Calculated properties

- KSbTe2 (R-3m, No. 166): r²SCAN optical dielectric constant 11.83
- PdIn2Sn2 (P4bm, No. 100): r²SCAN formation energy -0.2 eV atom⁻¹